Simulation summary

According to DFT (PBEsol), V3Fe (Pm-3n) has a D(E) averaged from about 0.2 eV below to about 0.2 eV above EF of 0.788 states/eV per atom. According to r2SCAN-L, Ti6O (#162) (+3.6% axial strain along [0001] at fixed cross-section) has a D(E) averaged from about 0.2 eV below to about 0.2 eV above EF of 0.834 states/eV per atom, an energy relative to the unstrained structure of 15.40 meV/atom and a tension-positive uniaxial stress of 8.904 GPa. At the r2SCAN+D3(BJ)-ATM level, Sc2ZnTiO6 (#148) shows a total (electronic + ionic) dielectric constant of 31.0. At the r2SCAN meta-GGA level, Pd2Cd3 (#164) shows an atomic volume of 19.6 A^3/atom.